[r2SCAN+SOC] Fr2NbBr6 (space group Fm-3m), (110) surface, 15.2 Å film: WF = 4.29 eV
[DFT (LDA)] Au3GeSb(010) slab (space group #2), 18.7 Å thick film: WF = 4.70 eV
[DFT-r2SCAN] Ti4MoIr3 (space group I4/mmm), (100) surface, 4.4 Å film: WF = 4.29 eV
[DFT-HSE06] PtPd4Bi, (010) film, about 8 Å thick (on the ordered crystal's own axes), with Ni for the outermost Pd (remark: doubtful): WF = 4.04 eV
[DFT-HSE06] CaCu2Si(10-10) slab (space group #166), 3.5 Å thick film (remark: doubtful): WF = 3.07 eV
[r2SCAN+rVV10] CaYS2(110) slab (space group #123), 11.0 Å thick film (remark: doubtful): WF = 1.98 eV
[HSE12s] MoPd2Au2(10-10) slab (space group #164), 9.7 Å thick film: WF = 4.61 eV
[DFT-HSE06] Pt5Al(110) slab (space group #123), 3.9 Å thick film (remark: doubtful): WF = 5.48 eV
[optPBE-vdW] ZrTi2SnSe8 (space group #10), nanosheet, layer number N = 1 (remark: doubtful): WF = 5.78 eV
[DFT-HSE06] SrAuBi(11-20) slab (space group #187), 7.2 Å thick film (remark: doubtful: the k-mesh, or the interpolation on it, may be too coarse): WF = 3.40 eV
[r2SCAN+D3(BJ)] Mg2Ga2Al3(100) slab (space group #12), 9.5 Å thick film: WF = 4.08 eV
[DFT-HSE06] RhPd2In6 (space group P-3m1), (11-20) surface, 6.7 Å film: WF = 4.27 eV
[DFT-PBEsol] ErZn, (110) film, about 7 Å thick, with La for the outermost Er: WF = 3.19 eV
[DFT-PBEsol] ordered PdIn0.5Ga0.5(110) slab (space group #123), 10.9 Å thick film: WF = 4.62 eV
[DFT-r2SCAN] W4Mo3(110) slab (space group #12), 13.0 Å thick film: WF = 4.54 eV
[HSE06+D3(BJ)] In3Se4 (space group #166), nanosheet, 2-layer (remark: doubtful): WF = 5.04 eV